| compound | space group | functional | remark | ΔEf [eV atom⁻¹] |
|---|---|---|---|---|
| Mo₄GeSi₇ | Pmm2, no. 25 | BEEF-vdW | - | -0.42 |
| TaIr₂Ga | P4/mmm, no. 123 | r2SCAN | - | -0.64 |
| MgAg₂SnS₄ | I4̄2m, no. 121 | SevenNet-l3i5 (machine-learned potential) | - | -0.54 |
| Pd₆In₃Mg₂Ga | Cmmm, no. 65 | SevenNet-l3i5 (machine-learned potential) | doubtful: it relaxed to a cell whose proportions differ from the given one's by over 8% | -0.62 |